Computed values

When AlY [Cmcm] is calculated with r2SCAN, the plasma frequency ωp is 3.23 eV, the rms Fermi velocity ⟨v_F²⟩^(1/2) is 4.00 ×10⁵ m/s, the bulk resistivity × electron mean free path is 19.7 ×10⁻¹⁶ Ω m², the plasma frequency along the direction where it is lowest is 2.71 eV, the maximum plasma frequency is 3.65 eV and the resistivity × MFP along the best axis is 15.3 ×10⁻¹⁶ Ω m².
When B2NpRhRu2 [Cmmm] is calculated with r2SCAN, the mean imaginary part of the interband dielectric function from 800 to 2500 nm is 36.
We ran r2SCAN on InY2Zr [P4/mmm] and found that its single-crystal elastic constant C11 is 96.7 GPa, its single-crystal elastic constant C12 is 29.2 GPa, its single-crystal elastic constant C13 is 54.6 GPa, its single-crystal elastic constant C33 is 79.2 GPa, its single-crystal elastic constant C44 is 59.1 GPa and its single-crystal elastic constant C66 is 32.4 GPa.
When BeCl5K3 [I4/mcm] is calculated with r2SCAN+rVV10, the number of electrons in occupied 3p states per K atom is 6.0, the potassium 3p band centre (filled states only, valence band top at zero) is -11.44 eV, the number of electrons in occupied 3p states per Cl atom is 5.6 and the chlorine 3p band centre (filled states only, valence band top at zero) is -1.40 eV.
We ran r2SCAN on Ga3Ni4Sr2 [Cmce] and found that its plasma frequency ωp is 3.19 eV, its rms Fermi velocity ⟨v_F²⟩^(1/2) is 3.62 ×10⁵ m/s, its bulk resistivity × electron mean free path is 18.7 ×10⁻¹⁶ Ω m², its plasma frequency along the direction where it is lowest is 3.04 eV, its maximum plasma frequency is 3.39 eV and its resistivity × MFP along the best axis is 16.6 ×10⁻¹⁶ Ω m².
When AsBSi2 [I-42d] is calculated with r2SCAN, the number of electrons in occupied 3p states per Si atom is 2.4, the silicon 3p band centre (filled states only, valence band top at zero) is -4.68 eV, the number of electrons in occupied 2p states per B atom is 3.0, the boron 2p band centre (filled states only, valence band top at zero) is -3.71 eV, the number of electrons in occupied 4s states per As atom is 1.5 and the arsenic 4s band centre (filled states only, valence band top at zero) is -11.90 eV.
When Al12NiY4 [Im-3m] is calculated with r2SCAN, the volume is 18.4 A^3/atom.
When GaGeNb6 [Pm-3] is calculated with r2SCAN, the Im ε_inter at ħω = 0.5 eV is 113, the Im ε_inter at ħω = 0.75 eV is 57, the Im ε_inter at ħω = 1 eV is 33, the Im ε_inter at ħω = 1.25 eV is 36, the Im ε_inter at ħω = 1.5 eV is 33 and the Im ε_inter at ħω = 2 eV is 26.
We ran r2SCAN on Mg2Ga [P-62c] and found that its Im ε_inter at ħω = 0.5 eV is 82, its Im ε_inter at ħω = 0.75 eV is 84, its Im ε_inter at ħω = 1 eV is 51, its Im ε_inter at ħω = 1.25 eV is 44, its Im ε_inter at ħω = 1.5 eV is 55 and its Im ε_inter at ħω = 2 eV is 43.
When Bi2K3ScSe6 [C2/m] is calculated with r2SCAN+rVV10 shifted to the HSE06 gap, the calculated onset energy in excess of the band gap Eg is 0.47 eV, the direct absorption onset at α = 10 μm⁻¹ is 2.79 eV, the α at 589 nm (direct transitions only) is 0.00 per μm and the maximum theoretical PV efficiency for a 0.5-micrometer-thick absorber (direct absorption only) is 6.7 %.
We ran r2SCAN+rVV10 shifted to the HSE06 gap on Cl6CuRa2 [P21/c] and found that its RI at 589 nm (along b) is 1.76, its refractive index for 589 nm light polarised at an angle of 3° to the a-axis is 1.80 and its index of refraction at 589 nm almost perpendicular to the ab-plane is 1.84.
We ran r2SCAN+rVV10 on GaRhSe3 [Pnma] and found that its effective hole mass parallel to b is 1.1 m0, its hole mass along the a-axis is 1.9 m0 and its hole eff. mass (c direction) is 3.0 m0.
We ran r2SCAN on Y3Sn4 [Cmcm] and found that its average Bader charge of Y is 1.58 e and its average Bader charge of Sn is -1.19 e.
We ran r2SCAN+rVV10 shifted to the HSE06 gap on Tl3Mn2USe6 [C2/m] and found that its long-wavelength refractive index is 3.24, its ε∞ is 10.5, its refractive index at a wavelength of 589 nm is 2.97, its Δn (long-wavelength limit) is 0.167, its Δn(589 nm) is 0.841 and its direct absorption onset at α = 1 μm⁻¹ is 1.37 eV.
We ran r2SCAN+rVV10 shifted to the HSE06 gap on C10H8CdCl2N2 [C2/c] and found that its long-wavelength refractive index is 1.86, its ε∞ is 3.47, its refractive index at a wavelength of 589 nm is 1.93, its Δn (long-wavelength limit) is 0.435, its Δn(589 nm) is 0.519 and its Abbe coefficient is 16.
When F3OV [P21/c] is calculated with HSE06, the calculated band-gap energy is 5.35 eV.